Computed values

r²SCAN gives Sn substituted for Cu at the (211) twin boundary of the θ phase CuAl2 (2.71 solute atoms per nm²) (remark: may include another fault beside the boundary; a lower, rearranged form isn't counted) a d_min(Sn-Cu) of 2.54 Å, a d_min(Sn-Al) of 2.75 Å, a Q_Bader of solute Sn of -1.02 e and a dilation normal to the GB plane relative to the clean GB of 0.39 Å.